Calculations on monoclinic Ag₂SiS₃ (space group P2₁/c) with HSE06 with spin-orbit coupling yield a theoretical band gap Eg of 2.5 eV.

With r2SCAN+rVV10, we obtain for rhombohedral CeRbTe₂ (10-14) (space group R-3m) an ionization potential of 4.0 eV.

With r²SCAN, we obtain for orthorhombic Ac₃P₂S (space group Immm) a theoretical band gap Eg of 0.0 eV.

With r²SCAN, we obtain for dolomite-type SrSnB₂O₆ (10-14) (remark: about 0.8 eV more on a face of like energy) a semi-local DFT electron affinity (EA) of 2.36 eV and a semilocal ionisation potential IP = E_vac − EV of 7.00 eV.